| formula | space group | method | remark | result |
|---|---|---|---|---|
| AgIn₃P₂Se₂ | P4̄m2, no. 115 | r²SCAN+rVV10 | no self-trapped carrier was found | EST(h⁺) 0.00 eV |
| Ag7AsS6 | P213 | r2SCAN meta-GGA | no self-trapped carrier was found | EST(h⁺) 0.00 eV |
| ZnAs₂ (zinc diarsenide) | P4₃2₁2, no. 96 | r2SCAN meta-GGA | no self-trapped carrier was found | EST(h⁺) 0.00 eV |
| TlSmS₂ | R3̄m, no. 166 | r2SCAN meta-GGA | no self-trapped carrier was found | EST(h⁺) 0.00 eV |
| Ge3Te2Se | P-3m1 | r2SCAN meta-GGA | no self-trapped carrier was found | EST(h⁺) 0.00 eV |
| KNd₂AgS₄ | Cmcm, no. 63 | r²SCAN+rVV10 | no self-trapped carrier was found | EST(h⁺) 0.00 eV |
| AgZn₂O(BO₃) | P2₁/c, no. 14 | r²SCAN+rVV10 | - | EST(h⁺) 0.83 eV; self-trapped hole (STH) level above Ev 1.83 eV |
| KCa(CO₃)F (potassium calcium fluorocarbonate) | P6̄m2, no. 187 | r²SCAN+rVV10 | - | EST(h⁺) 0.847 eV; self-trapped hole (STH) level above Ev 2.12 eV |
| CuBSeS | Cc | r2SCAN meta-GGA | no self-trapped carrier was found | EST(h⁺) 0.00 eV |
| Cu2Al2Te3S | C2 | r²SCAN+rVV10 | no self-trapped carrier was found | EST(h⁺) 0.00 eV |
| Cu2HgSiS4 | Pmn21 | r2SCAN meta-GGA | no self-trapped carrier was found | EST(h⁺) 0.00 eV |
| Mg₅SeS₄ | R3̄m, no. 166 | r2SCAN meta-GGA | no self-trapped carrier was found | EST(h⁺) 0.00 eV |
| antiperovskite Mg3AsN | Pm-3m | r2SCAN meta-GGA | no self-trapped carrier was found | EST(h⁺) 0.00 eV |
| SrCa3La2Sb2O12 | P1 | r2SCAN meta-GGA | - | EST(h⁺) 0.74 eV; self-trapped hole (STH) level above Ev 2.07 eV |
| ZnAlSbTe | R3m, no. 160 | r²SCAN+rVV10 | no self-trapped carrier was found | EST(h⁺) 0.00 eV |
| Pd₃P₂S₈ (palladium thiophosphate) | P3̄m1, no. 164 | r²SCAN+rVV10 | no self-trapped carrier was found | EST(h⁺) 0.00 eV |